Compound	Symmetry	Case	Theory	Remark	Result
InGaZnO₄	#10	Si-vacancy pair (Si_Ga–V_Ga), ordered cations, spin moment of 1 μB in the -1 charge state and 0 μB in the -2 charge state, with the -1 state in a metastable geometry	HSE	one charge is never the lowest (negative U); from an extrapolated curve; such barriers missed their lab check, and real ones can be far lower	classical hole capture barrier at charge -2 from the configuration coordinate diagram 0.20 eV
MoC	#187	Ca dopant on a Mo site (Ca_Mo)	r²SCAN	not checked against measurements	Ca impurity formation energy, referenced to bulk Ca and bulk Mo 5.17 eV
beta-Si3N4	P63/m	O on N's site next to Si on N's site, charge -1, spin 1/2, on the N site with 3 Si at a mean 1.74 Å and the N site with 3 Si at a mean 1.74 Å, about C1 symmetry, nucleus: N with 3 Si at 1.72 to 1.78 Å, 1.78 Å from the atom with the most spin	HSE	-	l = 1 component of the spin population in the atom's PAW sphere 0.020 electrons
GaP	-	Si-vacancy pair (Si_Ga–V_P), charge -1, spin 1/2, about C1 symmetry, nucleus: P with 4 Ga at 2.35 to 2.39 Å, 2.39 Å from the atom with the most spin	DD-PBE0 on HSE06 geometries	a lower, rearranged state exists; the isotropic part lacks core polarization	A_iso(³¹P) 126 MHz; ³¹P dipolar HFC A_dip (A∥ = A_iso + 2A_dip) 15.9 MHz
SiH2Cl2 adsorbed on bare monoclinic ZrO2(001)	-	coverage 0.93 per nm², intact	r2SCAN+rVV10	the surface is metastable, as it has a lower form; at best metastable, as a reacted form is lower in r2SCAN+rVV10; a bond of the surface opens	total Bader charge summed over the adsorbate atoms, net of nuclear charge 0.13 e; adsorption-induced vacuum level shift 0.07 eV
wurtzite AlN with 8.33% Be and 8.33% Ti on the cation sublattice	-	σ = 0, Al₄₀Be₄Ti₄N₄₈ SQS (one configuration), lowest path found for P reversal of 48 f.u., no constraint on the path	HSE06 on r2SCAN+rVV10 geometries	-	calculated band gap (at the transition state) 3.2 eV
Si dangling bond back-bonded to two O atoms and one Si atom near the SiO₂/Si₀.₇₅Ge₀.₂₅(110) interface (Si₀.₇₅Ge₀.₂₅ strained to Si)	-	1.4 Å into the amorphous SiO2 from interface 1, total charge -1, reaction: Si-H → H in one of that atom's back bonds	r²SCAN	one path at one site in one model; the bonds that change differ from those named; an end point may not be fully relaxed; the reactants have a lower arrangement; only H's modes are counted; the same calculation in HSE06 missed its lab check	zero-point energy correction to the forward activation energy, with hydrogen -0.062 eV; forward-barrier shift from zero-point motion with deuterium -0.044 eV; ΔZPE of the reverse barrier with hydrogen -0.060 eV; ZPE correction to the reverse activation energy (D) -0.042 eV; ΔE_ZPE (reaction, H) -0.002 eV; ZPE correction to the reaction energy (D) -0.002 eV
hydroxylated monoclinic HfO2(001), with 7.6 bridging OH per nm²	-	N atom (bonded to 2 H and N, and to Hf of the surface; donating an H bond to O) of intact adsorbed N2H4, coverage 0.95 per nm²	r2SCAN ΔSCF on r2SCAN+rVV10 geometries	not checked against measurements	N 1s core-level shift with respect to N bound to 2 H and another N in gaseous N₂H₄ -0.22 eV; initial-state N 1s binding energy shift with respect to N bound to 2 H and another N in gaseous N₂H₄ 1.73 eV; relaxation contribution to the N 1s chemical shift, referenced to nitrogen bonded to 2 H and one N in the free N₂H₄ molecule -1.95 eV